DFT results

With r2SCAN, we obtain for mückeite (BiCuNiS3) (at 300 K) a κ_lat (a axis) of 2.2 W/(m·K), a lattice thermal conductivity along [010] of 3.0 W/(m·K) and a lattice thermal conductivity along the c axis of 1.8 W/(m·K).

Calculations on PrBr3 (P63/m) (at 600 K) with r²SCAN+rVV10 yield a κ_lat (a axis) of 0.77 W/(m·K), a lattice thermal conductivity along [010] of 0.77 W/(m·K) and a lattice thermal conductivity along the c axis of 1.5 W/(m·K).

With r2SCAN, we obtain for monoclinic LaBS3 (P2_1/m, no. 11) (at 300 K) a lattice thermal conductivity κL of 0.94 W/(m·K), a κ_lat without phonon-isotope scattering of 0.98 W/(m·K), a phonon thermal conductivity κph in grains of size 100 nm of 0.87 W/(m·K), a phonon thermal diffusivity Dph of 0.61 mm²/s, a CV per unit volume of 1.55 MJ/(m³ K) and a heat-capacity-weighted anharmonic phonon linewidth as a percentage of frequency of 6.9.

Calculations on orthorhombic GeSi (Pmma, no. 51) (at 300 K) with r2SCAN yield a lattice thermal conductivity κL of 66 W/(m·K), a κ_lat without phonon-isotope scattering of 77 W/(m·K), a phonon thermal conductivity κph in grains of size 100 nm of 20 W/(m·K), a phonon thermal diffusivity Dph of 40 mm²/s, a CV per unit volume of 1.67 MJ/(m³ K) and a heat-capacity-weighted anharmonic phonon linewidth as a percentage of frequency of 0.35.